First-principles data

| Crystal | Functional | Remark | Result |
|---|---|---|---|
| Hf diffusion along the (10-12)[1-210] symmetric tilt grain boundary in hcp Ru | GGA-PBEsol | the same calculation in r2SCAN missed its lab check | Q ∥ [1-210] (incl. any defect formation) 3.93 eV; Q ∥ [10-1-1] (incl. any defect formation) 5.01 eV; activation energy difference relative to bulk diffusion, along the easiest direction -1.18 eV; Qgb − Qv + E_seg (minimum over directions, E_seg < 0 for segregation) -2.11 eV |
| Ta diffusion in the fcc Ir matrix, away from grain boundaries | RPBE | the same calculation in r2SCAN missed its lab check | activation energy for diffusion (including any defect formation energy) 4.11 eV |
| O diffusion along the Σ17 (530)[001] symmetric tilt grain boundary in bcc Mo | GGA-PBEsol | the same calculation in r2SCAN missed its lab check | Q ∥ [001] (incl. any defect formation) 1.13 eV; Q ∥ [3-50] (incl. any defect formation) 1.31 eV |